Computed values

Q: What does r2SCAN+SOC give for TiTaAl4 (I-4m2)?
A: The DOS within ~0.4 eV of EF is 0.455 states/eV per atom.

Task: estimate the r2SCAN+rVV10 result for Fe5Sb4 (Imm2).
Answer: DOS within ~0.4 eV of EF 0.658 states/eV per atom, electron spin polarization in an energy window around EF -36.73 % and max. atomic spin moment ms 2.822 Bohr magnetons

Task: estimate the HSE06 result for P-site S (SP) (next to 3 B) in InBP2 (R3m) (with 6.25% sulfur) (remark: doubtful: the cells may differ in a second way, such as a distortion that only some of them made, so their differences needn't come from the stated change).
Answer: DOS within ~0.4 eV of EF 0.135 states/eV per atom

Q: What does PBEsol give for Pb-site Ga (GaPb) in PbRu2ZrO6 (R3) (1 in every 4 substituted)?
A: The DOS within ~0.4 eV of EF is 0.566 states/eV per atom, the electron spin polarization in an energy window around EF is -26.75 %, the net magnetic moment of the simulation cell (spin only) is 6.154 Bohr magnetons and the max. atomic spin moment ms is 0.694 Bohr magnetons.

Task: estimate the HISS result for P-site Te (TeP) (site 2 of 3) in In6N2P3Sb (Pm) (1 in every 6 substituted).
Answer: DOS within ~0.4 eV of EF 0.107 states/eV per atom

Task: estimate the HSE06 result for neutral antisite Mg on the Y sublattice (MgY) in Mg3Y3Au2Cu (P31m) (27 atoms per supercell).
Answer: DOS within ~0.4 eV of EF 0.619 states/eV per atom

Task: estimate the mBEEF result for Mg2Y (I4_1/amd).
Answer: DOS within ~0.4 eV of EF 0.836 states/eV per atom

Task: estimate the SOGGA result for O-site Br (BrO) (6-fold site) in SrCu2O3 (Pmmn) (1 in every 24 substituted).
Answer: DOS within ~0.4 eV of EF 0.312 states/eV per atom

Q: What does r2SCAN give for Mn-site Cd (CdMn) in Nb3MnS6 (P6_322) (1 in every 4 substituted)?
A: The DOS within ~0.4 eV of EF is 0.352 states/eV per atom, the electron spin polarization in an energy window around EF is 38.49 %, the net magnetic moment of the simulation cell (spin only) is 12.51 Bohr magnetons and the max. atomic spin moment ms is 4.245 Bohr magnetons.

Q: What does PBEsol give for V6Nb (R-3)?
A: The DOS within ~0.4 eV of EF is 1.515 states/eV per atom.

Q: What does r2SCAN give for Pt-site Au (AuPt) (next to 6 Fe, 6 Mn, 1 Pd and 1 Pt) in Mn3Fe6Pt2Pd (Pmm2) (1 in every 4 substituted)?
A: The DOS within ~0.4 eV of EF is 0.562 states/eV per atom, the electron spin polarization in an energy window around EF is -47.13 %, the net magnetic moment of the simulation cell (spin only) is 60.03 Bohr magnetons and the max. atomic spin moment ms is 3.945 Bohr magnetons.

Q: What does PBEsol give for Au-site Bi (BiAu) in B11 TiAu (P4/nmm) (1 in every 16 substituted) (remark: doubtful: the average over energy may be far from the value at the Fermi level itself, and can even change the other way)?
A: The DOS within ~0.4 eV of EF is 0.602 states/eV per atom.

Q: What does r2SCAN give for Cd substituting for Hf in 1T-HfTe2 (P-3m1) (1 in 9)?
A: The DOS within ~0.4 eV of EF is 0.276 states/eV per atom.

Task: estimate the optB86b-vdW result for a neutral Ir vacancy defect (VIr) in Hf3Ir2Au3 (P-62m) (24 atoms per supercell).
Answer: DOS within ~0.4 eV of EF 0.579 states/eV per atom

Q: What does PBEsol give for a neutral Pt vacancy defect (VPt) in TiFePt2 (P4/mmm) (32 atoms per supercell) (remark: doubtful)?
A: The DOS within ~0.4 eV of EF is 0.601 states/eV per atom, the electron spin polarization in an energy window around EF is -71.08 %, the net magnetic moment of the simulation cell (spin only) is 14.93 Bohr magnetons and the max. atomic spin moment ms is 2.338 Bohr magnetons.

Task: estimate the r2SCAN result for a neutral Bi interstitial (Bi_i) in Sc10Ga3Bi3 (P-62m) (32 atoms per supercell).
Answer: DOS within ~0.4 eV of EF 0.766 states/eV per atom

Q: What does r2SCAN give for Pb substituting for Ge in Hf4Co7Ge6 (Im-3m) (1 in 12)?
A: The DOS within ~0.4 eV of EF is 0.503 states/eV per atom.

Q: What does r2SCAN give for Nb-site In (InNb) (site 1 of 2) in Nb2W3Si3C8 (P3m1) (with 12.5% indium)?
A: The DOS within ~0.4 eV of EF is 0.419 states/eV per atom.

Task: estimate the r2SCAN-L result for TaNiSi (Pnma).
Answer: DOS within ~0.4 eV of EF 0.561 states/eV per atom

Q: What does PBEsol give for VAu6Ag (P4/mmm)?
A: The DOS within ~0.4 eV of EF is 0.720 states/eV per atom and the max. atomic spin moment ms is 2.462 Bohr magnetons.

Task: estimate the PBEsol result for a neutral Al vacancy defect (VAl) (12-fold site) in YRhAl5 (P4/mmm) (56 atoms per supercell).
Answer: DOS within ~0.4 eV of EF 0.295 states/eV per atom

Task: estimate the PBEsol result for a neutral Ir vacancy in IrSn4 (C2/m) (30-atom cell).
Answer: DOS within ~0.4 eV of EF 0.422 states/eV per atom

Task: estimate the LDA result for a neutral N interstitial in Sc8CN3S3 (R-3m) (30-atom cell).
Answer: DOS within ~0.4 eV of EF 0.315 states/eV per atom

Q: What does r2SCAN+SOC give for Ir2Si (Fm-3m)?
A: The DOS within ~0.4 eV of EF is 0.727 states/eV per atom.

Task: estimate the r2SCAN+SOC result for Pt5S4 (P2_1/c).
Answer: DOS within ~0.4 eV of EF 0.289 states/eV per atom

Q: What does HSE06 give for neutral antisite Sr on the Ca sublattice (SrCa) (3-fold site) in Sr2Ca3Zn2 (P-1) (35 atoms per supercell)?
A: The DOS within ~0.4 eV of EF is 0.897 states/eV per atom.

Task: estimate the PBEsol result for Fe-site Cu (CuFe) (next to 8 Co and 4 Ni) in Fe2Co3Ni3 (P-4m2) (1 in every 8 substituted).
Answer: DOS within ~0.4 eV of EF 0.975 states/eV per atom, electron spin polarization in an energy window around EF -42.85 %, net magnetic moment of the simulation cell (spin only) 44.35 Bohr magnetons and max. atomic spin moment ms 2.684 Bohr magnetons

Task: estimate the r2SCAN result for FeCo4Ni8 (C2/m).
Answer: DOS within ~0.4 eV of EF 0.886 states/eV per atom, electron spin polarization in an energy window around EF -68.14 % and max. atomic spin moment ms 3.027 Bohr magnetons

Task: estimate the SG4 result for Ca3RhZn3 (P-1).
Answer: DOS within ~0.4 eV of EF 0.598 states/eV per atom

Task: estimate the r2SCAN result for a neutral Mo vacancy defect (VMo) in a sheet of WMo2O8 (33 atoms per supercell) (remark: doubtful: a missing or small moment may come from starting with too little spin, or none).
Answer: DOS within ~0.4 eV of EF 0.447 states/eV per atom

Q: What does vdW-DF-C09 give for Au5In3 (Cmcm)?
A: The DOS within ~0.4 eV of EF is 0.312 states/eV per atom.

Q: What does vdW-DF give for Te-site As (AsTe) (site 1 of 2) in Pt4S3Se3Te2 (P1) (1 in every 4 substituted)?
A: The DOS within ~0.4 eV of EF is 0.308 states/eV per atom.